Calculations on CuCrTeO6 in Pc with r2SCAN+U yield a magnetic moment of 0.11 μB/atom. Calculations on orthorhombic RuSi2 in Cmce with derived from HSE06, and from the study of doping limits (r2SCAN, against HSE06's band edges) yield a span between the two doping limits of 1.67 eV. With DFT-r2SCAN, we obtain for trigonal Sr2PdSn6 in P-3m1 a shear modulus of 21 GPa and a Young's modulus of 55 GPa. Calculations on trigonal Ta3Mo2Os in P-3m1 with DFT-r2SCAN yield a volume of 16.4 Å³/atom. With the study of a defect (r2SCAN+rVV10, against HSE06's band edges), we obtain for the F(i) defect in monoclinic Zn2Sn2SbP3 in C2 a defect's formation energy in mid-gap, under the growth that favours it of 1.00 eV and an interstitial's formation energy in mid-gap, from its element of -2.77 eV. Calculations on monoclinic Ca4SiN4 in P2_1/c with DFT-r2SCAN yield a bulk modulus of 92 GPa. With DFT-r2SCAN, we obtain for cubic Cs16SF15 in Fm-3m (remark: the magnetic order is undecided) a largest atomic moment of 0.80 μB, a magnetisation of 0.01 T and a lead of parallel spins over the best other order of 1 meV per magnetic atom. With DFT-r2SCAN, we obtain for alpha-SrSiO3 in C2/c (remark: no self-trapped carrier was found) an electron self-trapping energy of 0.00 eV.